Computed values

[GeCl2(OH)2(H2O)]⁰(aq), trigonal-bipyramidal geometry, singlet state
functional: ωB97M-V/SMD//B3LYP-D4 with no outer waters
IAO net charge q(Ge): 1.44 e
mean IAO partial charge on the Cl ligands: -0.39 e
aqua ligand charge (IAO): 0.21 e
⟨q_IAO⟩ of the OH ligands: -0.44 e
partial charge on the most positive H atom from intrinsic atomic orbital analysis: 0.445 e

aqueous-phase [Ge(OH)(H2O)3]+, seesaw geometry, singlet state
functional: ωB97M-V/SMD//B3LYP-D4 with no outer waters
IAO net charge q(Ge): 0.95 e
net IAO charge on coordinated hydroxide: -0.49 e
average IAO charge per water ligand: 0.18 e
partial charge on the most positive H atom from intrinsic atomic orbital analysis: 0.444 e

[Ge(H3SiO4)(OH)4]⁻(aq), trigonal bipyramidal, singlet, ligand bound by 1 O, protonated at O ×3; ligand, in any protonation state: silicate
functional: ωB97M-V/SMD//B3LYP-D4 with no outer waters
IAO net charge q(Ge): 1.71 e
q_IAO(H3SiO4 ligand): -0.71 e
⟨q_IAO⟩ of the OH ligands: -0.50 e
partial charge on the most positive H atom from intrinsic atomic orbital analysis: 0.421 e

[Ge(C2H4NO2)(OH)3(H2O)]⁰(aq), distorted octahedral, singlet, ligand bound by 1 amine N and 1 carboxyl O; ligand, in any protonation state: glycinate
functional: ωB97M-V/SMD//B3LYP-D4 with no outer waters
IAO net charge q(Ge): 1.67 e
intrinsic atomic orbital charge on the glycinate ligand: -0.31 e
aqua ligand charge (IAO): 0.17 e
⟨q_IAO⟩ of the OH ligands: -0.51 e
partial charge on the most positive H atom from intrinsic atomic orbital analysis: 0.434 e